Calculated properties

NH$_3$ on the Ru(10$\bar{1}$5) surface at a 2,3-dimethyl-1,3-butadiene precoverage of 1.2 molecules nm⁻², 1.69 nm² cell, dmbd: 2,3-dimethylbutadiene
functional: optB88-vdW//rev-vdW-DF2
remark: the same calculation in rev-vdW-DF2 missed its lab check on clean surfaces; the clean surface's cell may differ in width
E$_{ads}$ − E$_{ads}$(clean surface), positive if weaker: 0.13 eV

CH3CH(CH3)OH adsorbed on Mo(110) precovered with 2.9 (CH3)3CN per nm², 1.75 nm² cell
functional: rev-vdW-DF2
remark: this method missed its lab check on clean surfaces; the clean surface's cell may differ in width
E$_{ads}$ − E$_{ads}$(clean surface), positive if weaker: 0.57 eV